Cu4In7Sb in R3m, rhombohedral by GGA-PBE => density 7.373 g/cm³, mean distance to the nearest neighbour 2.762 Å, lattice constant a 4.535 Å, lattice constant c 44.74 Å, mean distance from the Cu site to its 8 nearest neighbours 2.784 Å
TiSiC2 in P3m1, trigonal by GGA-PBE (remark: doubtful) => hole mass (harmonic mean over directions) 0.702 m_e
KNiP3O9 in R3, rhombohedral, (11-20) biaxial strain, ε = +1.5% by GGA-PBE => magnetic moment 0.1 μB per atom
platinum diselenide, sheet, ε_biax = +0.75% in plane by GFN1-xTB (tight binding) (remark: without LO-TO splitting) => highest zone-center phonon 217 cm⁻¹